Simulation summary

| compound | space group | method | remark | result |
|---|---|---|---|---|
| Mn₂Nb₂₀O₁₇ | I4/mmm | DFT (r2SCAN) | - | bulk modulus 219 GPa |
| ordered Sc₀.₅Ga₀.₅N | P3m1 | DFT (r2SCAN) | the magnetic order is undecided | net magnetic moment 0.0 μB/atom |
| LiLa₂YHfTiO₉ | P-1 | DFT (r2SCAN) | - | density 6.61 g/cm³; energy above competing phases 41 meV/atom; cohesive energy 6.92 eV/atom |
| (112) HoRuB₂ surface | Pnma | DFT (r2SCAN) | - | work function 3.8 eV |
| Nb₃Cr₂In | Fd-3m | DFT (r2SCAN) | - | volume 17 Å³/atom |
| AgCuMn2Cr2O8 | Imm2 | r2SCAN+U | - | computed band gap 0.4 eV |
| Cu2FeAlTe4 | P-4m2 | hybrid DFT (HSE06) | - | formation energy -0.3 eV/atom |
| RuAu3P3 | P-1 | r2SCAN+rVV10 | - | volume 16 Å³/atom |